DFT results

TaCl3Br (space group C2/m) by r²SCAN+D3(BJ) → Hill shear modulus 9.15 GPa, E_VRH 23.37 GPa, νH 0.277
NbTaAg₆S₈ (space group P4̄m2, no. 115) by LDA (remark: doubtful) → conduction-band effective mass 0.48 m₀
Co₂Mg₂Si (space group P4/mbm, no. 127), keeping the Mg₂Co₂Ge lattice by r2SCAN → bulk modulus B 96 GPa
Rb₂TeCl₄Br₂ (space group I4/mmm, no. 139), [110] axis strained uniaxially by -0.8% by HSE06 → conduction-band effective mass 0.56 m₀
C₄H₁₂Cl₆O₄Ta₂ (space group P1̄, no. 2) by LDA → calculated lowest direct band-gap energy E_dir 3.247 eV
LiEuTeF (space group P4/nmm, no. 129) by r2SCAN (remark: doubtful) → conduction-band effective mass 0.98 m₀
Pt₆Te₅S (space group R32, no. 155) by MS1 → atomic volume 20.5 Å3/atom
Sc₅Zr₃Mg₆ (space group Amm2, no. 38), Amm2-ordered, unlike-pair fraction 25% by r2SCAN → density of states within about 0.4 eV of the Fermi energy 0.804 states/eV per atom, relative energy vs. the Amm2 ordering with 62% heteroatomic pairs 3.947 meV per atom
Pd₃Cu₅Co (space group Imm2, no. 44), external pressure of 5 GPa by PBEsol+DMFT → largest paramagnetic-state d-shell local moment at long times 1.733 μB, largest instantaneous d-electron local moment 1.888 μB
WSi₂ (space group Pnma, no. 62) by HSE06 → calculated band gap 0.00 eV [observed: WSi2 (hexagonal, P6222): band gap = 0.4 eV (film, resistivity vs temperature)]
ZrLa₂MgO₆ (space group R3̄, no. 148) by r2SCAN → atomic volume 13.2 Å3/atom
In₃Ga₄P₅As₂ (space group R3m, no. 160), -3% equibiaxial strain in (0001) by HSE06 → calculated lowest direct band-gap energy E_dir 1.027 eV
In₂Bi₂Se₃Te₃ (space group R3m, no. 160) by r²SCAN+rVV10 → calculated band gap 0.55 eV
Ti3Fe2Pd (space group P4/mmm), +1% biaxial strain in the (001) plane by MACE-MPA-0 (machine-learned potential) → atomic volume 13.9 Å3/atom
CuAgPdS₄ (space group Imma, no. 74), external pressure of 1.5 GPa by r2SCAN → atomic volume 18.3 Å3/atom
GaPdCa (space group P2₁/c, no. 14) by MACE-MPA-0 (machine-learned potential) → lowest Γ-point phonon frequency excluding acoustic modes (imaginary reported as negative) 46.24 1/cm
Cr₁₀WRe (space group P1̄, no. 2), +3% equibiaxial strain in (001) by r2SCAN → density of states within about 0.4 eV of the Fermi energy 0.801 states/eV per atom, average in-plane stress (σxx + σyy)/2 (tensile > 0) 13.79 GPa
In₂CaGeO₆ (space group R3̄, no. 148) by PBEsol → elastic tensor component C33 116.0 GPa, elastic tensor component C44 41.34 GPa, νH 0.255, polycrystalline longitudinal elastic wave velocity vl 5.754 km/s, polycrystalline transverse sound velocity 3.302 km/s, Debye temperature derived from elastic moduli 461.5 K
Al₂Mn₂La₂C (space group C2/m, no. 12) by MS0 → density of states within about 0.2 eV of the Fermi energy 0.631 states/eV per atom, spin polarization P close to the Fermi level 29.70 %, largest atomic spin magnetic moment 3.471 μB
SiGe4C3 (space group I-42m), +3% biaxial strain in the (100) plane by GFN1-xTB (tight binding) → strain energy 16.16 meV per atom, average in-plane stress (σxx + σyy)/2 (tensile > 0) 5.524 GPa
C₄O₂Se₄ (space group P2₁/c, no. 14), +0.75% equibiaxial strain in (010) by DD-RSH-CAM → calculated band gap 4.68 eV
Al₅NiPtRu₃ (space group P4mm, no. 99) by r2SCAN → density of states within about 0.2 eV of the Fermi energy 0.380 states/eV per atom
Cu2NiSnO4 (space group P2/m), spins parallel by AM05+U → magnetic moment per atom 0.25 μB/atom
ZnBr3 (space group C2) by PET-OMat-S (machine-learned potential) → bulk modulus B 4 GPa